GGA-PBEsol gives open-framework Si (Si24) (Cmcm) (+0.8% uniaxial strain along [001]) a harmonic average of the effective mass of holes over crystal directions of 0.293 m₀, an energy relative to the unstrained structure of 0.521 meV atom⁻¹ and a uniaxial stress σ (positive in tension) of 0.979 GPa. When unstrained Si (Fd-3m) is measured, the hole mass is 0.49 m_e (300 K).

LDA gives BiO2 (C2/c) (remark: doubtful) a harmonic average of the effective mass of holes over crystal directions of 2.000 m₀.

AK13 gives SeOI₂ (Pmmn, orthorhombic) a harmonic average of the effective mass of holes over crystal directions of 0.574 m₀.

TASK predicts that ordered W₀.₅Mo₀.₅STe (R3m, rhombohedral) has a harmonic average of the effective mass of holes over crystal directions of 0.659 m₀.

GGA-PBEsol predicts that Sr₂LaO₃F (P4/nmm, tetragonal) has a harmonic average of the effective mass of holes over crystal directions of 1.500 m₀.

r²SCAN gives Mg₅ZnSe₃Te₃ (P3m1, trigonal) a harmonic average of the effective mass of holes over crystal directions of 0.387 m₀.

r2SCAN+D3(BJ) predicts that C5H4N2O3S2 (P-1) (-3.6% biaxial strain in the (001) plane) (remark: doubtful) has a harmonic average of the effective mass of holes over crystal directions of 1.740 m₀.

SCAN predicts that Pb₃MgS₄ (P4/mmm, tetragonal) has a harmonic average of the effective mass of holes over crystal directions of 0.145 m₀.

GGA-PBEsol gives CdSr₄O₅ (C2/m, monoclinic) (remark: doubtful) a harmonic average of the effective mass of holes over crystal directions of 1.149 m₀.

r²SCAN predicts that strontium pyrotantalate (Sr₂Ta₂O₇) (Cmc2₁, orthorhombic) ((001) plane strained biaxially by +2%) (remark: doubtful) has a harmonic average of the effective mass of holes over crystal directions of 1.917 m₀.

r2SCAN+D3(BJ) predicts that Si₃H₁₀Cl₂N₂O₄ (P-1, triclinic) (remark: doubtful) has a harmonic average of the effective mass of holes over crystal directions of 4.164 m₀.

GAM gives Ba₄Zr₃O₁₀ (I4/mmm, tetragonal) (at 12 GPa) (remark: doubtful) a harmonic average of the effective mass of holes over crystal directions of 1.637 m₀.

r²SCAN gives nickel selenite (NiSeO₃) (Pnma, orthorhombic) ((001) plane strained biaxially by -3%) (remark: not the ground state; doubtful) a harmonic average of the effective mass of holes over crystal directions of 1.719 m₀.

r²SCAN predicts that willemite-II silicon nitride (I-43d, cubic) ((001) plane strained biaxially by +1.5%) (remark: doubtful) has a harmonic average of the effective mass of holes over crystal directions of 1.337 m₀.

r2SCAN+D3(BJ) predicts that antimony pentachloride (SbCl₅) (P6₃/mmc, hexagonal) (at 1 GPa) (remark: doubtful) has a harmonic average of the effective mass of holes over crystal directions of 3.322 m₀.

r²SCAN predicts that InGa₄AlP₆ (Pmm2, orthorhombic) (+3% strain applied along the [001] axis) has a harmonic average of the effective mass of holes over crystal directions of 0.249 m₀, an energy relative to the unstrained structure of 5.721 meV atom⁻¹ and a uniaxial stress σ (positive in tension) of 3.027 GPa.

WC gives Rb₂Se₅ (C2/m, monoclinic) a harmonic average of the effective mass of holes over crystal directions of 0.470 m₀.

GGA-PBEsol gives PbHfS₃ (R3c, rhombohedral) (-2.4% (0001) biaxial strain, out-of-plane dimension fixed) a harmonic average of the effective mass of holes over crystal directions of 0.553 m₀ and an average in-plane stress (σxx + σyy)/2 (tensile > 0) of -5.507 GPa.

GGA-PBEsol gives NiCdF6 (R-3) (-1% uniaxial strain along [0001]) a harmonic average of the effective mass of holes over crystal directions of 4.199 m₀, an energy relative to the unstrained structure of 0.204 meV atom⁻¹ and a uniaxial stress σ (positive in tension) of -0.471 GPa.

r²SCAN predicts that Pb₂ZrSnO₆ (Pm, monoclinic) has a harmonic average of the effective mass of holes over crystal directions of 0.925 m₀.

r²SCAN gives magnesium hexafluorogermanate (MgGeF₆) (P-31c, trigonal) (remark: doubtful) a harmonic average of the effective mass of holes over crystal directions of 7.313 m₀.

GGA-PBEsol gives ordered Ba₀.₅Sr₀.₅GaF₅ (C2, monoclinic) (remark: doubtful) a harmonic average of the effective mass of holes over crystal directions of 8.803 m₀.

r2SCAN+D3(BJ) gives C₁₃H₉BrN₂O₂Se (P2₁/c, monoclinic) (remark: doubtful) a harmonic average of the effective mass of holes over crystal directions of 6.368 m₀.

rev-vdW-DF2 predicts that W₃S₂Se₄ (P3m1, trigonal) (+0.5% strain applied along the [11-20] axis) has a harmonic average of the effective mass of holes over crystal directions of 0.920 m₀, an energy relative to the unstrained structure of 0.272 meV atom⁻¹ and a uniaxial stress σ (positive in tension) of 0.945 GPa.